1. theta-aluminum(III) oxide, Si_{Al}-V_{O} complex, charge 0, spin 1/2, on the Al site with 4 O at a mean 1.77 Å and the O site with 3 Al at a mean 1.79 Å, about C1 symmetry, nucleus: O with 1 Si at 1.75 Å and 3 Al at 1.94 to 2.10 Å, 4.46 Å from the atom with the most spin: DD-PBE0 on HSE06 geometries a_iso(¹⁷O) -49.4 MHz, electron–nuclear dipolar coupling constant T for ¹⁷O (A∥ = A_iso + 2T) -5.25 MHz, ¹⁷O quadrupolar coupling constant CQ -2.82 MHz, Voronoi spin population of the atom 0.036 electrons
2. monoclinic HfO2 (P21/c), C on O's site next to Zr on Hf's site, charge +1, spin 1/2, on the O site with 3 Hf at a mean 2.08 Å, about C1 symmetry, nucleus: O with 3 Hf at 2.04 to 2.10 Å, 2.75 Å from the atom with the most spin: r2SCAN on HSE06 geometries (remark: in a test radical the isotropic part was over 25% off the all-electron value) a_iso(¹⁷O) -12.6 MHz, electron–nuclear dipolar coupling constant T for ¹⁷O (A∥ = A_iso + 2T) -4.72 MHz